DFT results

r2SCAN gives hexagonal Ag2O (space group P-3m1) (+2% uniaxial strain along [11-20]) a DOS at E_F of 0.611 states/eV per atom, an average Fermi velocity of 3.763 10⁵ m/s, a strain-induced change in total energy of 0.750 meV atom⁻¹ and a stress along the uniaxial loading direction (positive for tension) of 0.804 GPa.
r2SCAN gives AgMo₃ (space group P4/mmm, no. 123) an electronic DOS in a window of about ±0.2 eV centered on the Fermi energy of 0.887 states/eV per atom.